{"compound": "single sodium adatom on suspended monolayer PtS2 (1T polytype) without defects", "system": "as-landed position, N_sheet = 48 with PBC", "method": "HSE06+rVV10 on r2SCAN+rVV10 geometries", "remark": "the spin state depends on the k-mesh", "ε_HOMO relative to E_vac on the atom's side [eV]": -4.17, "E_LUMO − E_vac (atom side) [eV]": -3.51}
{"compound": "lone nickel (Ni) atom on free-standing pristine monolayer h-BN, lattice stretched 6% in both in-plane directions", "system": "as-landed position, N_sheet = 72 with PBC", "method": "r2SCAN+rVV10", "ε_HOMO relative to E_vac on the atom's side [eV]": -4.48, "E_LUMO − E_vac (atom side) [eV]": -2.67}
{"compound": "Ir adatom on a free-standing 1H-WSe2 monolayer with a nearest-neighbour Se divacancy in the top layer", "system": "as adsorbed, incident from above, supercell with 79 atoms in the sheet", "method": "r2SCAN+rVV10", "ε_HOMO relative to E_vac on the atom's side [eV]": -4.93, "E_LUMO − E_vac (atom side) [eV]": -4.25}
{"compound": "Zn adatom on a free-standing GaSe monolayer containing a single top-layer Se vacancy", "system": "as adsorbed, incident from above, supercell with 63 atoms in the sheet", "method": "r2SCAN+rVV10", "ε_HOMO relative to E_vac on the atom's side [eV]": -5.66, "E_LUMO − E_vac (atom side) [eV]": -4.01}
{"compound": "single Ir atom on freestanding monolayer 1H-MoSe2 with an O_Se substitutional defect in the upper face", "system": "as adsorbed, incident from above, supercell with 81 atoms in the sheet", "method": "r2SCAN+rVV10", "ε_HOMO relative to E_vac on the atom's side [eV]": -5.20, "E_LUMO − E_vac (atom side) [eV]": -4.51}
{"compound": "one Ir atom on free-standing pristine monolayer GaS", "system": "where it lands, in a periodic sheet of 64 atoms", "method": "HSE06+rVV10 on r2SCAN+rVV10 geometries", "ε_HOMO relative to E_vac on the atom's side [eV]": -6.15, "E_LUMO − E_vac (atom side) [eV]": -4.24}
{"compound": "single zinc adatom on suspended monolayer ZrS2 (1T polytype) without defects", "system": "as-landed position, N_sheet = 48 with PBC", "method": "r2SCAN+rVV10", "remark": "the spin state depends on the k-mesh", "ε_HOMO relative to E_vac on the atom's side [eV]": -5.05, "E_LUMO − E_vac (atom side) [eV]": -4.98}
{"compound": "one Sr atom on an ideal, vacancy-free InSe ML membrane (freestanding)", "system": "as-landed position, N_sheet = 64 with PBC", "method": "r2SCAN+rVV10", "remark": "the spin state depends on the k-mesh", "ε_HOMO relative to E_vac on the atom's side [eV]": -3.33, "E_LUMO − E_vac (atom side) [eV]": -2.81}
{"compound": "one K adatom on free-standing monolayer 1H-MoS2 with one Mo replaced by Re", "system": "as-landed position, N_sheet = 81 with PBC", "method": "HSE06+rVV10 on r2SCAN+rVV10 geometries", "ε_HOMO relative to E_vac on the atom's side [eV]": -4.00, "E_LUMO − E_vac (atom side) [eV]": -3.19}
{"compound": "one Pb atom on an ideal, vacancy-free GaS ML membrane (freestanding)", "system": "as-landed position, N_sheet = 64 with PBC", "method": "r2SCAN+rVV10", "ε_HOMO relative to E_vac on the atom's side [eV]": -4.21, "E_LUMO − E_vac (atom side) [eV]": -3.72}
{"compound": "single Fe atom on freestanding monolayer h-BN with a tetravacancy (one N and its three nearest neighbours missing)", "system": "as-landed position, N_sheet = 68 with PBC", "method": "HSE06+rVV10 on r2SCAN+rVV10 geometries", "ε_HOMO relative to E_vac on the atom's side [eV]": -6.52, "E_LUMO − E_vac (atom side) [eV]": -4.60}
{"compound": "one Bi atom on free-standing monolayer 1T-PtSe2 with one Pt vacancy", "system": "where it lands from above, in a periodic sheet of 47 atoms", "method": "r2SCAN+rVV10", "ε_HOMO relative to E_vac on the atom's side [eV]": -4.87, "E_LUMO − E_vac (atom side) [eV]": -4.49}